DFT results

| formula | symmetry | theory | result | observed |
|---|---|---|---|---|
| OsLaBa2O6 | C2/m, no. 12 | r2SCAN meta-GGA | volumetric mass density 7.35 g/cm³; E_compound − E_competing phases -42 meV/atom; atomization energy per atom 5.99 eV per atom | - |
| TaInO3 | Pm-3m, no. 221 | r2SCAN+rVV10 | total magnetic moment per atom 0.00 μB per atom | - |
| Mn6FeGaSi2 | I4/m | r2SCAN meta-GGA | ΔE_f -0.21 eV per atom | - |
| cubic perovskite CaRbF3 | - | r2SCAN meta-GGA | volumetric mass density 3.44 g/cm³; E_compound − E_competing phases -8 meV/atom; atomization energy per atom 4.81 eV per atom | density = 3.429 g/cm³ (cubic perovskite, 298 K, X-ray density) |